Compound; Space group; Method; B0 [GPa]
Fe3NiB2; Fmm2; MACE-MPA-0 (machine-learned potential); 224